When a F atom occupying a N lattice site in GaN (charge 0, C1 symmetry) is calculated with HSE06 at r2SCAN's lattice, the mean separation of the defect's fluorine atom from 2 neighbouring gallium atoms is 1.944 angstrom.